DFT-r2SCAN predicts that the (100) surface of LiCa4B3N6 in Im-3m (ending in half a plane of Ca over N) has a surface energy of 1.3 J/m².

DFT-r2SCAN gives La<sub>2</sub>YSi<sub>2</sub> (100) in P4/mbm (top layer La, then Si) a surface energy of 1.1 J/m².

DFT-r2SCAN predicts that BaMg<sub>4</sub>Sn<sub>2</sub> (100) in P4<sub>2</sub>/mnm (top layer half a plane of Ba, then Mg) has a surface energy of 0.8 J/m².

r2SCAN+rVV10 gives ThSe<sub>2</sub> (100) in Pnma (top layer Se, then Se) a surface energy of 0.8 J/m².

r2SCAN+rVV10 gives ordered HgTe<sub>0.75</sub>Se<sub>0.25</sub> (010) in Pmn2<sub>1</sub> (top layer Hg<sub>2</sub>Te<sub>2</sub>, then HgTeSe) a surface energy of 0.2 J/m².

r2SCAN+rVV10 gives rock-salt NdBi (111) (top layer half a plane of Bi, then Nd) a surface energy of 1.4 J/m².

r2SCAN+rVV10 predicts that BaAu<sub>2</sub>S<sub>2</sub> (103) in I4<sub>1</sub>/amd (top layer half a plane of Au, then S) has a surface energy of 0.6 J/m².

r2SCAN+U predicts that the (10-1) surface of BaMn3(P2O7)2 in P21/c (ending in half a plane of O over Mn, half a plane of O, half a plane of O, P, half a plane of O and O) has a surface energy of 0.8 J/m².

DFT-r2SCAN gives Lu<sub>2</sub>WO<sub>6</sub> (001) in P2/c (top layer half a plane of Lu, then 2 O) a surface energy of 1.3 J/m².

DFT-r2SCAN gives Ba<sub>6</sub>PtRu<sub>2</sub>O<sub>12</sub>Cl<sub>2</sub> (0001) in P-3m1 (top layer Cl, then Ba) a surface energy of 0.2 J/m².

DFT-r2SCAN predicts that BaPt<sub>3</sub> (10-14) in R-3m (top layer Pt, then BaPt) has a surface energy of 1.1 J/m².

DFT-r2SCAN predicts that LuNi<sub>4</sub>Cd (100) in F-43m (top layer half a plane of Cd, then 2 Ni) has a surface energy of 2.0 J/m².